## BeZnS2, (010) thin film, ~12 Å thick ({10-10} of the parent hexagonal lattice)
DFT-LDA results
calculated band gap: 3.0 eV

## Mn4Al3, (001) film, about 10 Å thick ({100} on the underlying cubic axes), with Ga for the outermost Al
TASK results
calculated band gap: 0.0 eV

## RbLiCdS2 (space group C2/m)
HISS results
calculated band gap: 3.4 eV

## ScTiSi, (001) thin film, around 7 Å in thickness, indices relative to the ordered structure's axes
HSEsol results
calculated band gap: 0.0 eV

## TlAsS2 (space group P-1), sheet, 1 layer
r2SCAN+rVV10 results
calculated band gap: 1.6 eV
experiment: bulk TlAsS2 (lorandite, P21/c): band gap = 1.8 eV

## rhombohedral TlAsTe2 (space group R3m)
BEEF-vdW results
calculated band gap: 0.5 eV
experiment: TlAsTe2 (amorphous): optical gap = 0.62 eV (300 K)

## NiZn2Al6 (space group P-62m)
hybrid DFT (HSE06) results
calculated band gap: 0.0 eV

## tetragonal Sr4CaS5 (space group I4/mmm), (100)-oriented surface, 8.4 Å thick layer
mBEEF results
calculated band gap: 2.7 eV